Calculated properties

crystal	system	method	remark	result
the reaction cyclo[C(CC)CCHCHCH]* → cyclo[C(CC)CCCHCH]* + H* on Al/Ru-terminated RuAl(110)	-	r2SCAN+rVV10//rev-vdW-DF2	the same calculation in rev-vdW-DF2 missed its lab check; the slab's lower magnetic state isn't used	activation barrier from the adsorbed reactant 0.89 eV
CH3CHCH2* → CH2CHCH2* + H* on Si-terminated IrSi(011) (b < a < c) with 5.1 Cl nm⁻² preadsorbed	1.57 nm² surface supercell	RPBE//rev-vdW-DF2	the layer rearranges into a higher form than its reference, and a lower one may exist; the reactant is unbound in this method, so this means little	activation barrier from the adsorbed reactant 0.55 eV
reaction Ru(acac)2(CO)2* → Ru(acac)(CO)2* + acac* on Ru(10-15) precovered with 1.2 acac per nm²	1.69 nm² cell, acac: acetylacetonate	r2SCAN+rVV10//rev-vdW-DF2	the same calculation in rev-vdW-DF2 missed its lab check on clean surfaces' barriers; DFT didn't follow the whole path	activation barrier from the adsorbed reactant 0.68 eV; energy of the transition state relative to the gas-phase reactant -3.18 eV
dissociation of adsorbed AlH2(CH2CHCH2) into adsorbed AlH2 and CH2CHCH2 on the Al-terminated NiAl(100) surface	-	RPBE//rev-vdW-DF2	the saddle has no imaginary mode on a rigid slab; the barrier may be too low, as DFT didn't follow the whole path	activation barrier from the adsorbed reactant 0.26 eV; energy of the transition state relative to the gas-phase reactant -2.05 eV
reaction SiH2SiH2* → 2 SiH2* on Ni-terminated δ-Ni2Si(100) (axes b < a < c) precovered with 13.4 Si per nm²	1.05 nm² surface supercell	RPBE//rev-vdW-DF2	the surface itself rearranges; the barrier may be too high, as the path starts above the reactants' lowest state; the saddle has no imaginary mode on a rigid slab	activation barrier from the adsorbed reactant 1.09 eV
reaction Ni(tmeda)Cl2* → NiCl2* + tmeda* on Ni/Si-terminated NiSi(111) precovered with 3.9 I per nm²	1.54 nm² cell, tmeda: tetramethylethylenediamine	rev-vdW-DF2	this method missed its lab check on clean surfaces' barriers; the path may rise further; only an estimate, as no saddle converged	activation barrier from the adsorbed reactant 0.31 eV
iodine transfer from cyclo[CH(SiI2)CHCHCHCH]* to the Sc/Si-terminated ScSi(010) surface (forming cyclo[CH(SiI)CHCHCHCH]* + I*, axes c < a < b)	-	r2SCAN+rVV10//rev-vdW-DF2	the same calculation in rev-vdW-DF2 missed its lab check; only an estimate, as no saddle converged	activation barrier from the adsorbed reactant 0.17 eV
HCHO* → HCO* + H* on Mo(110) already carrying 10.7 × 10¹⁴ F adatoms/cm²	1.12 nm² surface supercell	optB88-vdW//rev-vdW-DF2	the same calculation in rev-vdW-DF2 missed its lab check on clean surfaces' barriers; the layer rearranges into a higher form than its reference, and a lower one may exist; the layer has a lower arrangement that the search missed	activation barrier from the adsorbed reactant 0.49 eV; reverse activation barrier from the separately adsorbed products 0.95 eV
reaction Rh(acac)(cod)* → Rh(CH3C(O)CHC(CH2)O)(cod)* + H* on Rh(111) precovered with 7.6 O per nm²	1.57 nm² cell, acac: acetylacetonate, cod: 1,5-cyclooctadiene	rev-vdW-DF2	this method missed its lab check on clean surfaces' barriers; the layer rearranges into a higher form than its reference, and a lower one may exist; the layer has a lower arrangement that the search missed; the search may have missed a lower arrangement of the layer	activation barrier from the adsorbed reactant 0.81 eV
the reaction CH3CH2CH3* → CH3CH2CH2* + H* on Si-terminated ZrSi2(021) (axes c < a < b)	-	optB88-vdW//rev-vdW-DF2	the same calculation in rev-vdW-DF2 missed its lab check; the barrier may be too low, as DFT didn't follow the whole path	activation barrier from the adsorbed reactant 1.34 eV; energy of the transition state relative to the gas-phase reactant 0.97 eV
splitting of surface-bound Mo(NH3)I2 into surface-bound Mo(NH2)I2 and one hydrogen adatom on the (001) face of beta-Mo2N terminated by molybdenum and nitrogen	-	r2SCAN+rVV10//rev-vdW-DF2	the same calculation in rev-vdW-DF2 missed its lab check; the barrier may be too low, as DFT didn't follow the whole path	activation barrier from the adsorbed reactant 1.13 eV
reaction (EtCp)* → cyclo[C(CHCH3)CHCHCHCH]* + H* on Al-terminated Ni2Al3(10-11)	-	rev-vdW-DF2	this method missed its lab check	activation barrier from the adsorbed reactant 1.02 eV
surface reaction Ir(acac)3(ads) → Ir(acac)2(ads) + acac(ads) on Ir(111) at an initial Zn coverage of 15.5 nm⁻²	1.61 nm² cell, acac: acetylacetonate	rev-vdW-DF2	this method missed its lab check on clean surfaces' barriers	activation barrier from the adsorbed reactant 2.06 eV; energy of the transition state relative to the gas-phase reactant 1.55 eV
the reaction CHCCHCHCC* → CCHCHCC* + CH* on Al-terminated D023-ZrAl3(110)	-	r2SCAN+rVV10//rev-vdW-DF2	the same calculation in rev-vdW-DF2 missed its lab check	activation barrier from the adsorbed reactant 1.13 eV
bond scission of adsorbed SiH2 that gives SiH* and H* on platinum (111)	-	RPBE//rev-vdW-DF2	the saddle is mainly another motion than the bond's breaking	activation barrier from the adsorbed reactant 0.04 eV
the reaction Hf(CH3)2Cp2* → Hf(CH3)2(Cp)* + (Cp)* on Si-terminated HfSi(210) (axes b < c < a)	-	r2SCAN+rVV10//rev-vdW-DF2	the same calculation in rev-vdW-DF2 missed its lab check; DFT didn't follow the whole path	activation barrier from the adsorbed reactant 1.24 eV; energy of the transition state relative to the gas-phase reactant -0.16 eV